Formula, Functional, Remark, Single-path hopping rate in the most favorable direction at 25 °C [s⁻¹], Single-path hopping rate in the most favorable direction at 100 °C [s⁻¹], Single-path hopping rate in the most favorable direction at 250 °C [s⁻¹], Single-path hopping rate in the most favorable direction at 400 °C [s⁻¹]
a single Au adatom on Cu(111), transition-state theory on RPBE with r2SCAN+rVV10's prefactor, "the same calculation in r2SCAN+rVV10 missed its lab check on barriers; only a scale, as the barrier is under 3 kT", 1.1e+11, 1.7e+11, 3e+11, 4.1e+11
a single Cu adatom on Ru(0001) with a quarter monolayer of C, transition-state theory on r2SCAN+rVV10, not checked against measurements; the added element's arrangement is assumed, 6.4e+07, 5.5e+08, 6.3e+09, 2.5e+10
single adatom of Co on Mo(110) with one quarter of its top-layer sites taken by Ni, transition-state theory on PBEsol with r2SCAN+rVV10's prefactor, not checked against measurements; the added element's arrangement is assumed, 28, 5100, 1.9e+06, 5.2e+07
Ru adatom on pseudomorphic 2 ML Ag/W(110), transition-state theory on RPBE with r2SCAN+rVV10's prefactor, "not checked against measurements; a lower route may have been missed; a lower site may have been missed; the adatom is partly embedded, or the surface buckles under it; probably depends on the cell's size; the added element's arrangement is assumed", 1e+07, 1.2e+08, 2.2e+09, 1.1e+10